compound, case, theory, remark, s contribution to the local spin moment in the PAW sphere [electrons], p contribution to the atom's net spin in its projector augmented-wave (PAW) sphere [electrons], local d spin magnetization in the PAW sphere [electrons]
a-Ga-Zn-O (cation ratio Ga:Zn = 5:1), "Ga atom (neighbours O at 1.84, 1.84 and 1.86 Å; nearest metal Ga at 2.70 Å; 1.93 Å from the defect) with the most spin in its sphere at an O vacancy holding one H (charge 0; as H on metal; the missing O was bonded to 3 Ga and 1 Zn; nearest metals Ga at 1.6 Å, Ga at 1.9 Å, Ga at 2.0 Å, Zn at 2.6 Å and Ga at 3.5 Å)", LAK on r2SCAN geometries, a learned potential made the glass; this form is never the stable one in HSE06, 0.109, 0.118, 0.013